Relaxed structures from a DFT study of these cases:
- tetrakis(dimethylamido)hafnium adsorbed on a full inhibitor layer of 1,2-ethanedithiol (bound by ethanedithiol + NH2* → C2H5S2* + NH3; 3.4 per nm²) on amorphous Si3N4 with 4.3 NH2 and 4.3 NH per nm²
- the reaction [C2H4S2]H* + Hf(NMe2)4 → [C2H4S2]Hf(NMe2)3* + HNMe2 (Hf(NMe2)4 = tetrakis(dimethylamido)hafnium) at a full inhibitor layer of 1,2-ethanedithiol (bound by ethanedithiol + NH2* → C2H5S2* + NH3; 3.4 per nm²) on amorphous Si3N4 with 4.3 NH2 and 4.3 NH per nm²
- the reaction N-H* + Hf(NMe2)4 → N-Hf(NMe2)3* + HNMe2 (Hf(NMe2)4 = tetrakis(dimethylamido)hafnium) at a full inhibitor layer of 1,2-ethanedithiol (bound by ethanedithiol + NH2* → C2H5S2* + NH3; 3.4 per nm²) on amorphous Si3N4 with 4.3 NH2 and 4.3 NH per nm²
- tetrakis(dimethylamido)hafnium adsorbed on a full inhibitor layer of 1,2-ethanedithiol (bound by ethanedithiol + NH2* → C2H5S2* + NH3; 3.4 per nm²), less one molecule per cell, on amorphous Si3N4 with 4.3 NH2 and 4.3 NH per nm²
- the reaction [C2H4S2]H* + Hf(NMe2)4 → [C2H4S2]Hf(NMe2)3* + HNMe2 (Hf(NMe2)4 = tetrakis(dimethylamido)hafnium) at a full inhibitor layer of 1,2-ethanedithiol (bound by ethanedithiol + NH2* → C2H5S2* + NH3; 3.4 per nm²), less one molecule per cell, on amorphous Si3N4 with 4.3 NH2 and 4.3 NH per nm²
- the reaction N-H* + Hf(NMe2)4 → N-Hf(NMe2)3* + HNMe2 (Hf(NMe2)4 = tetrakis(dimethylamido)hafnium) at a full inhibitor layer of 1,2-ethanedithiol (bound by ethanedithiol + NH2* → C2H5S2* + NH3; 3.4 per nm²), less one molecule per cell, on amorphous Si3N4 with 4.3 NH2 and 4.3 NH per nm²

They can include metastable forms and reference structures, such as a clean host or a free molecule. Learned potentials proposed many of the starting structures, and made any amorphous part.

A slab (C16H64HfN46S8Si31), relaxed in r2SCAN+rVV10 with the first 39 atoms held:
166
Lattice="10.7284 0 0 0.5929 10.8538 0 0 0 30" pbc="T T F"
H 2.188 4.547 6
H 5.754 2.33 6.18
H 10.494 4.261 6.169
H 3.997 7.335 6.398
H 6.981 8.052 6.418
H 3.483 2.948 6.589
H 6.258 10.457 6.727
H 5.228 4.859 6.786
Si 1.007 4.577 6.898
H 1.956 8.568 7.009
H 10.335 1.802 7.178
N 3.734 6.919 7.282
Si 5.192 1.868 7.478
N 3.711 2.662 7.536
N 8.811 6.255 7.483
H 2.967 10.382 7.474
N 5.474 0.144 7.553
H 8.732 0.884 7.606
H 11.187 8.916 7.608
N 0.959 6.191 7.706
Si 7.428 7.49 7.714
N 8.138 0.096 7.828
Si 4.791 5.75 7.882
Si 2.231 7.385 7.867
N 10.335 8.554 8.019
N 1.193 3.546 8.275
Si 10.277 6.88 8.401
N 3.258 10.443 8.433
Si 10.619 2.415 8.501
N 6.178 6.616 8.522
Si 6.697 0.455 8.707
N 6.376 2.136 8.839
Si 2.889 3.427 8.774
Si 9.291 9.658 8.783
Si 8.696 4.95 8.914
N 7.897 8.588 8.904
N 9.094 3.269 8.985
N 3.942 4.813 9.137
N 2.371 7.853 9.543
Si 2.253 0.796 9.613
N 0.535 1.147 9.573
Si 3.481 9.261 9.637
Si 7.489 3.033 9.847
N 9.796 5.957 9.776
N 7.274 4.743 9.894
N 3.08 2.26 9.993
N 4.982 8.654 10.047
Si 6.646 8.914 10.044
Si 6.425 6.203 10.219
N 7.106 10.528 10.348
N 9.647 10.526 10.319
Si 3.935 5.091 10.82
N 3.402 10.563 10.809
Si 10.522 0.28 10.918
Si 1.97 7.068 11.097
N 7.039 7.588 11.102
N 5.008 6.287 11.232
N 2.313 5.342 11.273
Si 10.036 5.763 11.435
N 7.76 2.473 11.485
Si 8.428 10.312 11.513
Si 3.667 2.449 11.606
N 4.66 3.789 11.606
Si 4.708 7.936 11.646
N 0.95 9.698 11.637
N 11.103 7.078 11.683
N 10.525 4.117 11.782
N 3.032 7.988 12.147
N 4.74 1.248 12.197
Si 4.361 10.695 12.25
N 10.489 1.377 12.3
Si 9.425 2.792 12.294
Si 1.434 4.256 12.339
Si 10.63 8.558 12.416
N 8.95 8.838 12.364
H 5.031 4.061 12.515
N 8.753 6.027 12.529
Si 6.446 1.726 12.557
N 2.234 2.718 12.567
Si 7.901 7.482 12.569
N 5.256 9.27 12.652
N 7.394 0.357 12.899
Si 2.124 9.346 12.85
H 8.597 5.258 13.18
Si 1.292 1.421 13.26
N 2.928 10.821 13.322
H 5.252 9.101 13.657
H 7.955 10.675 13.759
N 9.029 3.343 13.866
N 0.861 8.735 13.875
H 3.495 6.177 14.241
H 3.566 4.399 14.305
S 1.292 5.199 14.262
H 8.374 2.823 14.438
S 6.125 2.909 14.359
H 9.867 3.501 14.422
S 6.745 7.43 14.394
H 1.027 7.954 14.503
H 3.893 1.984 14.619
H 5.506 0.007 14.721
H 9.267 0.715 14.73
C 3.065 5.285 14.705
H 7.63 5.198 14.833
C 4.795 1.984 15.227
S 1.026 2.008 15.308
H 9.558 6.793 15.348
C 7.502 6.105 15.418
H 9.78 9.152 15.465
H 3.605 10.612 15.519
C 5.219 0.58 15.604
H 1.247 10.478 15.625
C 9.463 0.592 15.795
C 0.228 0.535 16.047
H 4.597 2.58 16.12
C 8.792 6.539 16.084
C 3.23 5.308 16.209
H 6.743 5.897 16.175
H 6.088 0.592 16.262
H 9.01 1.434 16.324
H 10.124 4.551 16.289
S 9.187 9.956 16.364
H 4.289 5.399 16.472
S 4.526 10.513 16.5
H 2.843 4.402 16.677
H 8.616 7.412 16.714
S 2.435 6.725 17.022
H 0.465 0.571 17.112
H 1.178 6.222 17.089
S 9.471 5.28 17.214
H 5.706 7.503 17.564
H 3.126 2.394 17.906
H 0.762 3.11 18.168
H 4.368 8.277 18.41
C 5.248 7.649 18.561
H 6.667 5.348 18.67
H 4.388 3.27 18.799
H 1.872 8.701 18.842
C 3.362 2.891 18.861
H 10.892 8.222 18.872
C 1.071 3.478 19.164
N 2.433 3.96 19.157
N 4.905 6.409 19.213
H 5.968 8.236 19.153
H 0.377 4.272 19.452
C 1.073 8.328 19.489
H 3.344 2.104 19.631
C 6.093 5.657 19.561
Hf 3.025 5.806 19.817
H 0.937 2.64 19.867
H 5.833 4.755 20.12
N 1.447 7.09 20.131
H 6.777 6.249 20.19
H 0.863 9.117 20.228
H 10.195 6.527 20.639
C 0.45 6.698 21.109
H 0.744 5.775 21.616
N 3.501 5.211 21.712
H 2.64 3.305 21.759
H 11.04 7.469 21.883
H 4.443 7.065 22.029
C 3.189 3.988 22.41
C 4.216 6.138 22.565
H 4.098 3.47 22.756
H 5.173 5.717 22.913
H 2.572 4.171 23.305
H 3.634 6.406 23.46

A slab (C16H64HfN46S8Si31), relaxed in r2SCAN+rVV10 with the first 39 atoms held:
166
Lattice="10.7284 0 0 0.5929 10.8538 0 0 0 30" pbc="T T F"
H 2.188 4.547 6
H 5.754 2.33 6.18
H 10.494 4.261 6.169
H 3.997 7.335 6.398
H 6.981 8.052 6.418
H 3.483 2.948 6.589
H 6.258 10.457 6.727
H 5.228 4.859 6.786
Si 1.007 4.577 6.898
H 1.956 8.568 7.009
H 10.335 1.802 7.178
N 3.734 6.919 7.282
Si 5.192 1.868 7.478
N 3.711 2.662 7.536
N 8.811 6.255 7.483
H 2.967 10.382 7.474
N 5.474 0.144 7.553
H 8.732 0.884 7.606
H 11.187 8.916 7.608
N 0.959 6.191 7.706
Si 7.428 7.49 7.714
N 8.138 0.096 7.828
Si 4.791 5.75 7.882
Si 2.231 7.385 7.867
N 10.335 8.554 8.019
N 1.193 3.546 8.275
Si 10.277 6.88 8.401
N 3.258 10.443 8.433
Si 10.619 2.415 8.501
N 6.178 6.616 8.522
Si 6.697 0.455 8.707
N 6.376 2.136 8.839
Si 2.889 3.427 8.774
Si 9.291 9.658 8.783
Si 8.696 4.95 8.914
N 7.897 8.588 8.904
N 9.094 3.269 8.985
N 3.942 4.813 9.137
N 2.371 7.853 9.543
Si 2.253 0.796 9.614
N 0.536 1.148 9.574
Si 3.481 9.261 9.638
Si 7.488 3.033 9.848
N 9.797 5.956 9.775
N 7.274 4.743 9.895
N 3.081 2.26 9.992
N 4.982 8.654 10.046
Si 6.645 8.914 10.044
Si 6.424 6.203 10.219
N 7.105 10.528 10.347
N 9.645 10.528 10.32
Si 3.934 5.089 10.82
N 3.403 10.563 10.81
Si 10.52 0.282 10.918
Si 1.971 7.068 11.096
N 7.037 7.588 11.103
N 5.007 6.287 11.232
N 2.312 5.341 11.27
Si 10.038 5.763 11.433
N 7.757 2.473 11.487
Si 8.426 10.314 11.514
Si 3.667 2.447 11.605
N 4.66 3.787 11.605
Si 4.707 7.937 11.645
N 0.951 9.701 11.635
N 11.104 7.078 11.68
N 10.525 4.116 11.781
N 3.031 7.988 12.146
N 4.738 1.247 12.2
N 10.486 1.377 12.301
Si 9.423 2.793 12.294
Si 1.434 4.254 12.336
Si 4.36 10.694 12.253
Si 10.631 8.559 12.411
N 8.95 8.838 12.359
H 5.029 4.059 12.514
N 8.756 6.028 12.526
Si 6.443 1.724 12.561
N 2.232 2.714 12.562
Si 7.903 7.482 12.567
N 5.258 9.268 12.653
N 7.388 0.354 12.902
Si 2.123 9.346 12.853
H 8.593 5.256 13.171
Si 1.29 1.421 13.261
N 2.929 10.819 13.327
H 5.268 9.102 13.658
H 7.957 10.678 13.766
N 9.021 3.354 13.861
N 0.856 8.734 13.872
H 3.566 6.064 13.989
H 3.565 4.311 14.314
S 1.334 5.206 14.26
H 8.357 2.842 14.428
S 6.116 2.91 14.366
H 9.853 3.507 14.427
S 6.76 7.414 14.4
H 1.037 7.951 14.494
H 3.898 1.942 14.589
C 3.128 5.271 14.601
H 9.271 0.773 14.654
H 7.698 5.204 14.843
H 5.543 0.009 14.876
C 4.773 2 15.234
S 1.016 2.017 15.302
H 9.622 6.818 15.285
C 7.573 6.117 15.421
H 9.767 9.196 15.362
H 1.205 10.494 15.633
H 3.618 10.6 15.626
C 5.212 0.632 15.709
C 9.424 0.63 15.723
C 0.177 0.559 16.029
C 8.876 6.577 16.045
H 4.519 2.639 16.082
C 3.405 5.514 16.067
H 8.956 1.466 16.248
H 4.487 5.579 16.206
H 6.842 5.906 16.203
S 9.102 9.994 16.216
H 10.284 4.641 16.273
H 6.058 0.71 16.392
S 4.513 10.6 16.635
H 3.033 4.708 16.698
S 2.745 7.081 16.714
H 8.708 7.463 16.659
H 1.496 6.634 16.969
H 0.38 0.605 17.099
S 9.592 5.348 17.187
H 6.02 8.073 17.529
H 5.515 6.405 17.871
H 0.699 9.195 18.088
H 1.934 3.535 18.157
C 5.886 7.326 18.332
H 4.482 3.528 18.358
H 2.402 9.534 18.476
H 6.885 7.098 18.744
C 1.439 9.242 18.905
C 1.932 4.054 19.134
H 1.043 4.69 19.163
C 4.319 4.022 19.333
N 3.127 4.837 19.342
N 4.975 7.774 19.355
H 5.698 9.761 19.44
H 5.21 4.623 19.547
H 10.222 7.48 19.495
N 1.55 7.983 19.602
H 1.113 10.054 19.577
Hf 3.22 6.828 19.842
H 1.813 3.272 19.901
H 4.276 3.219 20.086
C 5.509 8.896 20.095
C 11.032 7.605 20.232
H 6.46 8.647 20.592
H 0.412 6.658 20.77
H 4.807 9.216 20.87
H 10.697 8.359 20.961
N 3.237 6.772 21.88
H 4.073 4.85 22.037
H 2.398 8.681 22.118
C 3.757 5.679 22.673
C 2.824 7.876 22.72
H 4.624 5.99 23.276
H 3.667 8.292 23.294
H 3.001 5.29 23.373
H 2.062 7.563 23.451

A slab (C16H64HfN46S8Si31), relaxed in r2SCAN+rVV10 with the first 39 atoms held:
166
Lattice="10.7284 0 0 0.5929 10.8538 0 0 0 30" pbc="T T F"
H 2.188 4.547 6
H 5.754 2.33 6.18
H 10.494 4.261 6.169
H 3.997 7.335 6.398
H 6.981 8.052 6.418
H 3.483 2.948 6.589
H 6.258 10.457 6.727
H 5.228 4.859 6.786
Si 1.007 4.577 6.898
H 1.956 8.568 7.009
H 10.335 1.802 7.178
N 3.734 6.919 7.282
Si 5.192 1.868 7.478
N 3.711 2.662 7.536
N 8.811 6.255 7.483
H 2.967 10.382 7.474
N 5.474 0.144 7.553
H 8.732 0.884 7.606
H 11.187 8.916 7.608
N 0.959 6.191 7.706
Si 7.428 7.49 7.714
N 8.138 0.096 7.828
Si 4.791 5.75 7.882
Si 2.231 7.385 7.867
N 10.335 8.554 8.019
N 1.193 3.546 8.275
Si 10.277 6.88 8.401
N 3.258 10.443 8.433
Si 10.619 2.415 8.501
N 6.178 6.616 8.522
Si 6.697 0.455 8.707
N 6.376 2.136 8.839
Si 2.889 3.427 8.774
Si 9.291 9.658 8.783
Si 8.696 4.95 8.914
N 7.897 8.588 8.904
N 9.094 3.269 8.985
N 3.942 4.813 9.137
N 2.371 7.853 9.543
Si 2.253 0.797 9.613
N 0.536 1.148 9.574
Si 3.48 9.261 9.637
Si 7.488 3.033 9.847
N 9.796 5.957 9.775
N 7.275 4.742 9.895
N 3.079 2.261 9.993
N 4.982 8.654 10.045
Si 6.645 8.913 10.043
Si 6.424 6.202 10.218
N 7.106 10.527 10.347
N 9.648 10.526 10.319
Si 3.934 5.09 10.82
N 3.4 10.563 10.809
Si 10.522 0.28 10.919
Si 1.97 7.067 11.098
N 7.039 7.588 11.099
N 5.007 6.288 11.23
N 2.312 5.341 11.274
Si 10.036 5.763 11.434
N 7.76 2.472 11.486
Si 8.429 10.313 11.511
Si 3.668 2.449 11.607
N 4.661 3.789 11.609
Si 4.707 7.936 11.645
N 0.948 9.698 11.638
N 11.102 7.077 11.682
N 10.523 4.116 11.782
N 3.032 7.987 12.147
N 4.74 1.247 12.195
Si 4.36 10.695 12.249
N 10.49 1.377 12.3
Si 9.424 2.79 12.295
Si 1.433 4.256 12.34
Si 10.63 8.556 12.417
N 8.949 8.837 12.363
H 5.027 4.064 12.518
N 8.753 6.027 12.528
Si 6.446 1.725 12.557
N 2.234 2.718 12.567
Si 7.9 7.482 12.566
N 5.256 9.27 12.652
N 7.398 0.358 12.899
Si 2.124 9.345 12.851
H 8.595 5.257 13.177
Si 1.292 1.421 13.261
N 2.929 10.819 13.323
H 5.242 9.099 13.657
H 7.948 10.67 13.753
N 9.026 3.34 13.867
N 0.861 8.732 13.876
H 3.55 4.389 14.336
S 1.279 5.2 14.263
H 3.487 6.168 14.286
H 8.378 2.815 14.441
S 6.12 2.897 14.367
H 9.862 3.512 14.421
S 6.731 7.421 14.382
H 1.027 7.948 14.499
H 3.894 1.957 14.635
C 3.046 5.274 14.735
H 6.101 10.839 14.691
H 9.263 0.693 14.764
H 7.641 5.196 14.808
C 4.802 1.952 15.236
S 1.028 2.007 15.308
C 7.486 6.093 15.402
H 9.527 6.824 15.373
H 9.794 9.137 15.508
H 3.617 10.583 15.528
C 5.235 0.544 15.587
H 1.263 10.475 15.625
C 9.478 0.578 15.828
C 0.246 0.529 16.055
H 4.609 2.534 16.14
H 6.717 5.861 16.141
C 8.757 6.542 16.094
H 6.113 0.548 16.233
C 3.188 5.279 16.242
H 10.124 4.576 16.285
H 9.03 1.421 16.359
S 9.224 9.939 16.424
H 4.243 5.365 16.521
S 4.556 10.46 16.49
H 2.792 4.368 16.692
H 8.552 7.401 16.734
H 0.499 0.565 17.116
H 1.127 6.186 17.13
S 2.385 6.689 17.068
S 9.443 5.276 17.213
H 5.584 7.383 17.531
H 2.941 2.313 17.845
H 0.599 3.1 18.149
H 6.489 5.098 18.445
H 4.37 8.186 18.527
C 5.223 7.505 18.571
C 3.19 2.769 18.817
H 4.233 3.104 18.77
H 1.847 8.598 18.952
C 0.929 3.439 19.15
N 2.307 3.867 19.142
H 6.025 8.021 19.123
H 10.855 8.2 19.12
N 4.867 6.255 19.195
C 6.029 5.416 19.398
H 0.269 4.254 19.456
H 3.136 1.96 19.564
C 1.09 8.246 19.658
H 0.767 2.592 19.838
Hf 2.995 5.671 19.836
H 5.764 4.515 19.958
H 6.812 5.94 19.969
N 1.455 6.972 20.229
H 0.985 9.022 20.433
H 10.217 6.491 20.854
C 0.51 6.581 21.259
H 2.376 3.243 21.734
N 3.536 4.986 21.688
H 0.782 5.613 21.693
H 4.813 6.627 21.993
H 0.473 7.31 22.083
C 3.027 3.83 22.387
C 4.42 5.761 22.534
H 3.841 3.172 22.732
H 5.281 5.163 22.874
H 2.446 4.109 23.282
H 3.909 6.131 23.437

A slab (C8H40N42S8Si31), relaxed in r2SCAN+rVV10 with the first 39 atoms held:
129
Lattice="10.7284 0 0 0.5929 10.8538 0 0 0 25" pbc="T T F"
H 2.188 4.547 6
H 5.754 2.33 6.18
H 10.494 4.261 6.169
H 3.997 7.335 6.398
H 6.981 8.052 6.418
H 3.483 2.948 6.589
H 6.258 10.457 6.727
H 5.228 4.859 6.786
Si 1.007 4.577 6.898
H 1.956 8.568 7.009
H 10.335 1.802 7.179
N 3.734 6.919 7.282
Si 5.192 1.868 7.478
N 3.711 2.662 7.536
N 8.811 6.255 7.483
H 2.967 10.382 7.474
N 5.474 0.144 7.553
H 8.732 0.884 7.606
H 11.187 8.916 7.608
N 0.959 6.191 7.706
Si 7.428 7.49 7.714
N 8.138 0.096 7.828
Si 4.791 5.75 7.882
Si 2.231 7.385 7.867
N 10.335 8.554 8.019
N 1.193 3.546 8.275
Si 10.277 6.88 8.401
N 3.258 10.443 8.433
Si 10.619 2.415 8.501
N 6.178 6.616 8.522
Si 6.697 0.455 8.707
N 6.376 2.136 8.839
Si 2.889 3.427 8.774
Si 9.291 9.658 8.783
Si 8.696 4.95 8.914
N 7.897 8.588 8.904
N 9.094 3.269 8.985
N 3.942 4.813 9.137
N 2.371 7.853 9.543
Si 2.258 0.799 9.613
N 0.541 1.148 9.565
Si 3.478 9.261 9.636
Si 7.489 3.032 9.849
N 9.802 5.954 9.774
N 7.274 4.743 9.894
N 3.074 2.269 10.005
N 4.981 8.655 10.04
Si 6.642 8.918 10.038
Si 6.423 6.203 10.219
N 7.106 10.53 10.342
N 9.65 10.542 10.305
Si 3.932 5.085 10.823
N 3.41 10.564 10.804
Si 10.526 0.284 10.905
Si 1.974 7.066 11.102
N 7.018 7.598 11.107
N 5.006 6.283 11.231
N 2.313 5.339 11.287
Si 10.038 5.764 11.435
N 7.758 2.471 11.487
Si 8.435 10.327 11.496
Si 3.66 2.449 11.623
N 4.655 3.789 11.623
Si 4.714 7.935 11.638
N 0.961 9.703 11.619
N 11.107 7.075 11.692
N 10.53 4.124 11.806
N 3.038 7.989 12.145
N 4.741 1.245 12.195
Si 4.364 10.692 12.246
N 10.485 1.378 12.282
Si 9.424 2.793 12.304
N 8.963 8.847 12.32
Si 1.438 4.264 12.372
Si 10.639 8.57 12.403
H 5.013 4.068 12.534
N 8.737 6.033 12.503
Si 6.445 1.727 12.56
N 2.236 2.721 12.606
Si 7.912 7.506 12.552
N 5.259 9.265 12.656
Si 2.129 9.35 12.844
N 7.404 0.36 12.894
H 8.528 5.255 13.128
Si 1.273 1.409 13.257
N 2.936 10.821 13.312
H 5.219 9.084 13.658
H 7.912 10.639 13.72
N 9.004 3.344 13.865
N 0.859 8.752 13.863
S 1.28 5.223 14.305
H 8.348 2.829 14.438
S 6.111 2.875 14.385
H 9.811 3.593 14.431
S 6.878 7.53 14.442
H 3.462 4.219 14.548
H 3.563 5.991 14.528
H 0.993 7.954 14.474
H 3.901 1.893 14.632
H 6.083 10.778 14.7
H 9.709 0.464 14.827
C 3.002 5.136 14.918
H 8.813 6.154 14.936
C 4.805 1.904 15.24
S 0.858 1.919 15.282
H 7.302 5.342 15.375
C 7.842 6.288 15.409
C 5.24 0.497 15.594
H 3.575 10.655 15.642
C 10.312 0.674 15.715
H 0.669 10.599 16.009
H 4.609 2.489 16.142
H 6.127 0.512 16.23
C 2.973 5.138 16.436
H 8.869 2.084 16.513
S 4.563 10.448 16.538
C 9.421 1.196 16.829
H 2.476 4.239 16.802
H 2.444 6.017 16.808
C 8.04 6.741 16.839
H 8.62 7.664 16.889
S 4.7 5.173 17.043
H 9.964 5.336 17.028
H 8.692 0.426 17.093
H 7.086 6.909 17.341
S 8.863 5.425 17.798
S 10.297 1.739 18.326
H 4.414 4.936 18.333
H 0.239 0.592 18.535

A slab (C16H64HfN46S8Si31), relaxed in r2SCAN+rVV10 with the first 39 atoms held:
166
Lattice="10.7284 0 0 0.5929 10.8538 0 0 0 30" pbc="T T F"
H 2.188 4.547 6
H 5.754 2.33 6.18
H 10.494 4.261 6.169
H 3.997 7.335 6.398
H 6.981 8.052 6.417
H 3.483 2.948 6.589
H 6.258 10.457 6.727
H 5.228 4.859 6.786
Si 1.007 4.577 6.898
H 1.956 8.568 7.009
H 10.335 1.802 7.178
N 3.734 6.919 7.282
Si 5.192 1.868 7.478
N 3.711 2.662 7.536
N 8.811 6.255 7.483
H 2.967 10.382 7.474
N 5.474 0.144 7.553
H 8.732 0.884 7.606
H 11.187 8.916 7.608
N 0.959 6.191 7.706
Si 7.428 7.49 7.714
N 8.138 0.096 7.828
Si 4.791 5.75 7.882
Si 2.231 7.385 7.867
N 10.335 8.554 8.019
N 1.193 3.546 8.275
Si 10.277 6.88 8.401
N 3.258 10.443 8.433
Si 10.619 2.415 8.501
N 6.178 6.616 8.522
Si 6.697 0.455 8.707
N 6.376 2.136 8.839
Si 2.889 3.427 8.774
Si 9.291 9.658 8.783
Si 8.696 4.95 8.914
N 7.897 8.588 8.904
N 9.094 3.269 8.985
N 3.942 4.813 9.137
N 2.371 7.853 9.543
Si 2.252 0.798 9.604
N 0.535 1.139 9.572
Si 3.477 9.26 9.632
Si 7.485 3.034 9.826
N 9.803 5.976 9.782
N 7.273 4.741 9.891
N 3.072 2.268 9.994
N 4.979 8.638 10.022
Si 6.641 8.918 10.04
Si 6.431 6.206 10.216
N 7.121 10.528 10.344
N 9.669 10.492 10.318
Si 3.92 5.103 10.83
N 3.412 10.566 10.784
Si 10.545 0.231 10.92
Si 1.953 7.102 11.14
N 7.071 7.587 11.078
N 5.02 6.288 11.247
N 2.303 5.355 11.313
Si 10.051 5.784 11.441
N 7.748 2.455 11.45
Si 8.449 10.311 11.508
Si 3.644 2.435 11.614
Si 4.681 7.943 11.628
N 4.615 3.797 11.653
N 10.533 4.122 11.735
N 0.999 9.693 11.704
N 11.106 7.087 11.8
N 4.749 1.244 12.153
Si 9.417 2.806 12.229
N 3.036 8.002 12.173
Si 4.364 10.69 12.21
N 10.443 1.376 12.267
Si 1.428 4.208 12.334
N 8.976 8.865 12.402
Si 6.439 1.723 12.502
N 8.723 6.011 12.492
Si 7.949 7.502 12.521
N 2.194 2.655 12.568
H 4.899 4.071 12.589
Si 10.676 8.605 12.572
N 5.296 9.283 12.57
N 7.392 0.369 12.895
Si 2.147 9.328 13.023
H 8.553 5.226 13.123
Si 1.239 1.329 13.209
N 2.987 10.846 13.296
H 5.416 9.099 13.559
H 7.815 10.626 13.692
N 8.984 3.437 13.751
N 0.856 8.798 14.043
H 8.275 3.022 14.339
H 9.78 3.778 14.281
H 6.027 5.505 14.326
S 6.074 2.806 14.388
S 1.214 4.869 14.375
H 4.419 7.218 14.526
S 7.04 7.667 14.469
H 4.87 0.739 14.573
H 2.703 6.854 14.699
H 9.725 6.964 14.705
H 7.672 5.386 14.928
H 9.232 1.303 14.954
H 2.768 3.128 15.012
H 3.546 4.722 15.019
C 6.744 5.954 15.012
C 3.557 7.312 15.197
H 5.183 9.483 15.228
S 0.849 1.139 15.344
C 5.322 1.414 15.299
C 2.643 4.173 15.289
H 9.458 9.011 15.363
N 3.25 8.694 15.497
H 7.301 0.657 15.746
C 9.847 1.419 15.847
C 9.844 7.067 15.776
H 4.508 1.839 15.885
H 10.803 6.629 16.037
C 4.375 9.452 15.964
H 10.139 3.553 16.136
H 3.772 6.743 16.11
C 6.308 0.675 16.197
N 9.808 8.503 16.173
H 4.084 10.482 16.165
H 9.054 6.521 16.286
Hf 1.356 9.041 16.275
H 6.584 10.493 16.328
C 6.191 5.915 16.44
H 9.641 0.591 16.532
H 8.505 2.99 16.458
H 5.294 5.301 16.472
C 9.561 2.733 16.564
C 2.314 4.333 16.762
H 5.937 6.914 16.794
H 4.837 9.048 16.886
H 1.448 3.727 17.031
H 2.082 5.38 16.974
H 7.872 8.483 17.046
H 2.559 0.855 17.287
C 8.897 8.77 17.301
H 6.681 2.602 17.587
S 7.379 5.159 17.598
H 8.922 9.831 17.555
N 1.499 7.466 17.681
H 3.6 2.568 17.784
S 6.422 1.309 17.897
S 3.669 3.903 17.893
H 3.493 8.163 17.921
N 1.62 10.379 17.86
H 10.391 6.426 18.02
C 2.058 0.493 18.182
H 9.205 8.196 18.171
S 9.966 2.786 18.329
C 2.759 7.532 18.418
H 3.201 6.532 18.549
C 0.595 6.688 18.513
H 1.644 1.367 18.699
H 9.032 1.891 18.705
H 6.569 5.179 18.671
H 2.822 0.048 18.842
H 1.062 5.742 18.825
H 10.864 9.336 18.958
C 0.896 10.103 19.094
H 11.07 7.217 19.448
H 2.613 7.938 19.429
H 10.534 0.157 19.463
H 1.568 9.763 19.896
